[r2SCAN shifted to the HSE06 gap] GaRb3F6 (P-1, triclinic): optical absorption edge at 1 μm⁻¹ (direct transitions only) = 8.62 eV, calculated energy difference ΔE (absorption onset minus band gap) = 0.45 eV, optical absorption edge at 10 μm⁻¹ (direct transitions only) = 9.16 eV, direct absorption coefficient at 589 nm = 0.00 per μm, ideal solar cell efficiency η (thickness L = 0.5 μm, direct absorption) = 0.0 %